{"compound": "isolated Cd⁰–Ba⁰ atom pair", "system": "lowest electronic state found, head-on collision, by centre-of-mass energy", "method": "scalar-relativistic CCSD(T)", "remark": "not checked against measurements; less sure, as one determinant describes the pair poorly", "r_min at 3000 eV [Å]": 0.531}
{"compound": "isolated Ru⁰–Te⁰ atom pair", "system": "lowest electronic state found, head-on collision, by centre-of-mass energy", "method": "scalar-relativistic LDA", "remark": "not checked against measurements", "r_min at 1000 eV [Å]": 0.710, "r_min at 3000 eV [Å]": 0.512}